First-principles data

| Compound | Method | Result |
|---|---|---|
| Rb2Se(110) covered by RuSi(110) | r2SCAN+rVV10 | W_sep 0.86 J m⁻²; shortest nearest-neighbour distance across the interface 2.41 Å; interface dipole Δ 3.54 eV |
| ZnSe(110)/Sm interface | DFT (r2SCAN) | energy per unit interface area -3.39 J m⁻² |
| Gd on GaAs(001) | DFT (r2SCAN) | energy per unit interface area -3.55 J m⁻² |
| R-3m Sb(0001) on I41/a AgTcO4(001) | r2SCAN+rVV10 | shortest nearest-neighbour distance across the interface 2.82 Å; interface dipole Δ -1.31 eV |